Computed values

rhombohedral TaLaMg2O6 (space group R-3)
functional: AM05
electron effective mass m*: 1.39 m0

monoclinic arsenic monoselenide (AsSe) (space group P2_1/c)
functional: r2SCAN+D3(BJ)
electron effective mass m*: 0.61 m0